Computed values

Q: What does r2SCAN meta-GGA give for Hf3Ba2O8 (110) in C2/m, no. 12 (film thickness 5.7 Å)?
A: The mean distance to the nearest neighbour is 2.071 Å, the distance between the film's outermost nuclei is 4.057 Å and the shortest distance between two atoms is 1.886 Å.

Q: What does DFT (PBEsol) give for a (100) slab of Th2NSbO (t ≈ 10 Å, outermost Th atoms replaced with Ce)?
A: The mean distance to the nearest neighbour is 2.446 Å, the height between the outermost atoms is 7.914 Å and the distance from a replaced site to the nearest atom of the rest of the film is 2.143 Å.

Task: estimate the r2SCAN meta-GGA result for NiAgRb2F6 (110) in Fm-3m, no. 225 (film thickness 11.9 Å).
Answer: mean distance to the nearest neighbour 2.126 Å, distance between the film's outermost nuclei 11.36 Å and shortest distance between two atoms 1.793 Å

Task: estimate the r2SCAN meta-GGA result for ordered YAs0.5Sb0.5 (11-20) in P63/mmc, no. 194 (film thickness 10.4 Å).
Answer: mean distance to the nearest neighbour 2.885 Å, distance between the film's outermost nuclei 8.773 Å and shortest distance between two atoms 2.800 Å

Task: estimate the DFT (PBEsol) result for a (101) slab of SnInCu (thickness ≈ 11 Å, indexed as {111} in the underlying cubic cell, Bi substituted for the outermost In).
Answer: mean distance to the nearest neighbour 2.722 Å, height between the outermost atoms 9.391 Å and distance from a replaced site to the nearest atom of the rest of the film 2.793 Å

Task: estimate the r2SCAN meta-GGA result for Pd3Ir (100) in I4/mmm, no. 139 (film thickness 5.8 Å).
Answer: mean distance to the nearest neighbour 2.679 Å, distance between the film's outermost nuclei 3.930 Å and shortest distance between two atoms 2.647 Å

Task: estimate the r2SCAN meta-GGA result for Ir5Ta (100) in Cmmm, no. 65 (film thickness 3.9 Å).
Answer: mean distance to the nearest neighbour 2.558 Å, distance between the film's outermost nuclei 2.162 Å and shortest distance between two atoms 2.517 Å

Task: estimate the r2SCAN meta-GGA result for FeMnTa2 (110) in P4/mmm, no. 123 (film thickness 4.3 Å).
Answer: mean distance to the nearest neighbour 2.506 Å, distance between the film's outermost nuclei 2.267 Å and shortest distance between two atoms 2.491 Å

Q: What does r2SCAN meta-GGA give for Al5CuCo (11-20) in R3m, no. 160 (film thickness 7.0 Å)?
A: The mean distance to the nearest neighbour is 2.484 Å, the distance between the film's outermost nuclei is 5.635 Å and the shortest distance between two atoms is 2.357 Å.

Q: What does HSE06 hybrid DFT give for ZnBaO2 (100) in Pna21, no. 33 (film thickness 6.3 Å)?
A: The mean distance to the nearest neighbour is 2.011 Å, the distance between the film's outermost nuclei is 5.844 Å and the shortest distance between two atoms is 1.829 Å.

Task: estimate the HSE06 hybrid DFT result for OsK2Br6 (110) in C2/m, no. 12 (film thickness 5.9 Å).
Answer: mean distance to the nearest neighbour 2.682 Å, distance between the film's outermost nuclei 2.992 Å and shortest distance between two atoms 2.475 Å

Task: estimate the r2SCAN meta-GGA result for Nb2HfC3 (10-10) in P-3m1, no. 164 (film thickness 8.3 Å).
Answer: mean distance to the nearest neighbour 2.085 Å, distance between the film's outermost nuclei 7.030 Å and shortest distance between two atoms 1.957 Å

Task: estimate the r2SCAN meta-GGA result for CuAg6 (10-11) in R-3, no. 148 (film thickness 14.2 Å).
Answer: mean distance to the nearest neighbour 2.767 Å, distance between the film's outermost nuclei 13.34 Å and shortest distance between two atoms 2.690 Å

Q: What does r2SCAN meta-GGA give for the (110) surface of ScZrRh2 in Fm-3m (9.1 Å film)?
A: The mean distance to the nearest neighbour is 2.715 Å, the distance between the film's outermost nuclei is 7.172 Å and the shortest distance between two atoms is 2.627 Å.

Task: estimate the r2SCAN meta-GGA result for NiYGe2 (100) in Cmcm, no. 63 (film thickness 10.1 Å).
Answer: mean distance to the nearest neighbour 2.484 Å, distance between the film's outermost nuclei 8.648 Å and shortest distance between two atoms 2.262 Å

Q: What does r2SCAN meta-GGA give for ordered PbCdS1.5Te0.5 (010) in Cm, no. 8 (film thickness 8.2 Å)?
A: The mean distance to the nearest neighbour is 2.579 Å, the distance between the film's outermost nuclei is 7.760 Å and the shortest distance between two atoms is 2.424 Å.

Task: estimate the r2SCAN meta-GGA result for NiPt3RhW (110) in Cmcm, no. 63 (film thickness 8.1 Å).
Answer: mean distance to the nearest neighbour 2.585 Å, distance between the film's outermost nuclei 7.652 Å and shortest distance between two atoms 2.388 Å

Q: What does r2SCAN meta-GGA give for BiAlS2 (110) in P2/c, no. 13 (film thickness 9.6 Å)?
A: The mean distance to the nearest neighbour is 2.378 Å, the distance between the film's outermost nuclei is 9.806 Å and the shortest distance between two atoms is 2.185 Å.

Task: estimate the r2SCAN+D3(BJ) result for a 2D sheet of ordered W0.8Mo0.2S1.4Se0.6 in Cm, no. 8 (N = 2 layers).
Answer: mean distance to the nearest neighbour 2.425 Å, height between the outermost atoms 9.831 Å and mean spacing of the layers 6.368 Å

Task: estimate the r2SCAN meta-GGA result for the (11-20) surface of Mg3La2Zn3 in R3m (5.0 Å film).
Answer: mean distance to the nearest neighbour 2.988 Å, distance between the film's outermost nuclei 3.782 Å and shortest distance between two atoms 2.912 Å

Q: What does r2SCAN meta-GGA give for RuV3 (110) in Fm-3m, no. 225 (film thickness 10.4 Å)?
A: The mean distance to the nearest neighbour is 2.519 Å, the distance between the film's outermost nuclei is 8.468 Å and the shortest distance between two atoms is 2.488 Å.

Q: What does r2SCAN meta-GGA give for Hf2Y2N3 (001) in C2/m, no. 12 (film thickness 10.9 Å)?
A: The mean distance to the nearest neighbour is 2.213 Å, the distance between the film's outermost nuclei is 9.082 Å and the shortest distance between two atoms is 2.044 Å.

Q: What does r2SCAN meta-GGA give for Al4PtIr3 (110) in P4/mmm, no. 123 (film thickness 4.1 Å)?
A: The mean distance to the nearest neighbour is 2.591 Å, the distance between the film's outermost nuclei is 2.081 Å and the shortest distance between two atoms is 2.569 Å.

Q: What does DFT (PBEsol) give for a (11-20) slab of Pd2AsTe (t ≈ 8 Å, outermost Te atoms replaced with Se)?
A: The mean distance to the nearest neighbour is 2.526 Å, the height between the outermost atoms is 6.114 Å and the distance from a replaced site to the nearest atom of the rest of the film is 2.556 Å.

Q: What does r2SCAN meta-GGA give for the (10-11) surface of Mg4Au2Sn in R-3m (11.9 Å film)?
A: The mean distance to the nearest neighbour is 2.708 Å, the distance between the film's outermost nuclei is 10.59 Å and the shortest distance between two atoms is 2.596 Å.

Q: What does r2SCAN meta-GGA give for Ti2As (001) in I4/mmm, no. 139 (film thickness 7.0 Å)?
A: The mean distance to the nearest neighbour is 2.604 Å, the distance between the film's outermost nuclei is 4.486 Å and the shortest distance between two atoms is 2.597 Å.

Task: estimate the r2SCAN meta-GGA result for the (100) surface of WRhPt in Imm2 (5.5 Å film).
Answer: mean distance to the nearest neighbour 2.558 Å, distance between the film's outermost nuclei 4.112 Å and shortest distance between two atoms 2.518 Å

Q: What does r2SCAN meta-GGA give for the (10-10) surface of NbMoSi in P-62m (6.0 Å film)?
A: The mean distance to the nearest neighbour is 2.562 Å, the distance between the film's outermost nuclei is 4.377 Å and the shortest distance between two atoms is 2.417 Å.

Q: What does r2SCAN meta-GGA give for GaInPd2Ca (100) in P4/nmm, no. 129 (film thickness 8.7 Å)?
A: The mean distance to the nearest neighbour is 2.615 Å, the distance between the film's outermost nuclei is 6.926 Å and the shortest distance between two atoms is 2.435 Å.

Q: What does r2SCAN meta-GGA give for the (110) surface of Sc3RhNi2 in P4/mmm (6.6 Å film)?
A: The mean distance to the nearest neighbour is 2.653 Å, the distance between the film's outermost nuclei is 4.591 Å and the shortest distance between two atoms is 2.543 Å.

Q: What does r2SCAN meta-GGA give for the (010) surface of Zr6C2O in Pnnm (11.3 Å film)?
A: The mean distance to the nearest neighbour is 2.246 Å, the distance between the film's outermost nuclei is 10.13 Å and the shortest distance between two atoms is 2.157 Å.

Q: What does r2SCAN meta-GGA give for the (110) surface of CaCuAs in I41md (4.3 Å film)?
A: The mean distance to the nearest neighbour is 2.499 Å, the distance between the film's outermost nuclei is 3.187 Å and the shortest distance between two atoms is 2.270 Å.